First-principles data

tetragonal TiFePd$_2$ (I4/mmm); EAM (force field); V/N: 14.8 Å³ per atom